At the r²SCAN level, Hf2PtCu in P2_1/m shows a magnetic moment of 0.00 μB per atom.
According to r²SCAN, Sr2RhC2 in P-3m1 has a volume of 20.9 Å³ per atom.
At the r2SCAN+rVV10 level, Nd3MnBi5 in P6_3/mcm shows a shear modulus of 18 GPa and a Young's modulus of 50 GPa.
At the r2SCAN with the coupling to phonons level, Ag3O in P-31m shows a Sommerfeld coefficient γ in r2SCAN of 1.57 mJ/(mol K²).
According to r²SCAN, SrSb3O7 in Pnma has a shear modulus of 23 GPa and a Young's modulus of 59 GPa.
According to r2SCAN+U, CuMg(SO4)2 in P2_1/c has a density of 3.36 g/cm³ and an energy above competing phases of -11 meV/atom.
At the strained cells' stresses (r2SCAN+rVV10) level, NaCl-type SrSe shows a longitudinal modulus, as AMSET was given it of 88 GPa.
At the r²SCAN level, Zr4Zn2O in C2/m shows a width of the hyperbolic range of photon energy of 0.00 eV, a chroma C* of 4, a lightness L* of 77, a redness a* of -1, a yellowness b* of 4 and a least plasma energy over polarisations of 2.44 eV.
According to r²SCAN, Mg3Zr5 in R-3m (spin-restricted) has a density of 4.86 g/cm³, a cohesive energy of 4.09 eV/atom and a states at Fermi level of 1.014 per eV per atom.
According to r²SCAN, the AlSi3C3N(011) surface in Pm (remark: may be polar) has a surface energy of 2.66 J/m².
Experiment gives SiC (4H, P63mc) a thermal conductivity of 345 W/(m K) (single crystal, along c, 300 K, semi-insulating). Experiment gives SiC (6H, P63mc) a thermal conductivity of 490 W/(m K) (single crystal, in the basal plane, 300 K, high purity). According to r²SCAN, 24R-SiC has a lattice thermal conductivity along a at 300 K by the Boltzmann equation in r2SCAN of 412.28 W/(m K), a lattice thermal conductivity along b at 300 K by the Boltzmann equation in r2SCAN of 412.28 W/(m K), a lattice thermal conductivity along c at 300 K by the Boltzmann equation in r2SCAN of 307.12 W/(m K), a free path beyond which half of the heat is carried at 300 K by the Boltzmann equation in r2SCAN of 621.0 nm, a mean lattice thermal conductivity with one isotope of each element at 300 K by the Boltzmann equation in r2SCAN of 424.15 W/(m K) and a share of the heat-carrying phonons' scattering that is by four-phonon collisions at 300 K by the Boltzmann equation in r2SCAN of 1.0 %.
According to r²SCAN, the Y2ZrO5(21-1) surface in P2_1/c has a surface energy of 1.00 J/m².